DFT results

Task: estimate the r2SCAN meta-GGA result for C<sub>4</sub>CoCsO<sub>4</sub> (I-4).
Answer: electric field gradient V<sub>zz</sub> at Cs -2.49 ×10²¹ V/m², EFG asymmetry parameter η at the Cs site 0.00, magnitude of the Cs quadrupole coupling constant 0.206 MHz, highest-frequency Cs NQR line 0.044 MHz, electric field gradient V<sub>zz</sub> at Co 0.047 ×10²¹ V/m² and EFG asymmetry parameter η at the Co site 0.00

Q: What does r²SCAN + spin-orbit coupling give for GeKNbO<sub>5</sub> (C2/c)?
A: The spin splitting of the valence band is 0.00 meV, the spin-splitting parameter α of the valence band is 0.00 eV Å, the spin-splitting energy ΔE (CB) is 0.00 meV and the coefficient α of the linear-in-k spin splitting in the conduction band is 0.00 eV Å.

Task: estimate the r²SCAN+rVV10 result for Ag<sub>2</sub>HfTe<sub>3</sub> (P2<sub>1</sub>/m).
Answer: B/G 1.71, longitudinal wave velocity 2.41 km s⁻¹, transverse acoustic velocity 1.38 km s⁻¹, average elastic wave velocity v<sub>m</sub> 1.54 km s⁻¹, Debye temperature 150 K and minimal lattice thermal conductivity (k<sub>min</sub>) 0.31 W/mK

Task: estimate the r2SCAN meta-GGA result for Ag<sub>4</sub>Ga (I4/m).
Answer: mean atoms-in-molecules (AIM) charge on Ag -0.07 e and mean atoms-in-molecules (AIM) charge on Ga 0.26 e

Task: estimate the r2SCAN meta-GGA result for FeO<sub>6</sub>Tl<sub>3</sub> (Cmc2<sub>1</sub>).
Answer: partial DOS of Tl 6s states at E<sub>F</sub> per eV and Tl atom 0.002, partial DOS of Tl 6p states at E<sub>F</sub> per eV and Tl atom 0.002, partial DOS of Fe 3d states at E<sub>F</sub> per eV and Fe atom 0.10 and partial DOS of O 2p states at E<sub>F</sub> per eV and O atom 0.045

Q: What does r2SCAN meta-GGA give for BaNiHfS3 (P21/m)?
A: The total spin moment (SOC included) is 0.11 μB per formula unit.

Task: estimate the r²SCAN+rVV10 result for RbSb<sub>2</sub> (C2/m).
Answer: energy separation between the two highest valence bands 0.99 eV

Task: estimate the r²SCAN+rVV10 result for GaInTe<sub>3</sub> (Cc).
Answer: elastic stiffness C46 -5.4 GPa

Task: estimate the r2SCAN meta-GGA result for Mg2Al3Si2 (C2/m).
Answer: energy width ΔE of the hyperbolic window 0.00 eV and average interband ε₂ between 800 and 2500 nm 54

Q: What does r²SCAN+rVV10 give for Br<sub>2</sub>ClLi<sub>2</sub>Rb (Cmcm)?
A: The electric field gradient V<sub>zz</sub> at Rb is 2.27 ×10²¹ V/m², the EFG asymmetry parameter η at the Rb site is 0.45, the magnitude of the Rb quadrupole coupling constant is 7.32 MHz, the highest-frequency Rb NQR line is 3.78 MHz, the electric field gradient V<sub>zz</sub> at Li is 0.057 ×10²¹ V/m² and the EFG asymmetry parameter η at the Li site is 0.59.

Q: What does r2SCAN meta-GGA give for ThCo (Cmcm)?
A: The real part of the dielectric constant at a wavelength of 633 nm is -0.76 and the imaginary part of the relative permittivity at 633 nm is 32.

Q: What does r²SCAN+rVV10 give for C<sub>15</sub>H<sub>7</sub>FO<sub>2</sub> (P-1)?
A: The elastic stiffness C44 is 8.2 GPa, the elastic stiffness C55 is 5.9 GPa, the elastic stiffness C66 is 4.9 GPa, the elastic stiffness C14 is -0.2 GPa, the elastic stiffness C15 is 1.8 GPa and the elastic stiffness C16 is -0.8 GPa.